First-principles data

Rb2VF5 (P4/mmm)
functional: r2SCAN+U
magnetization M: 0.00 μB/atom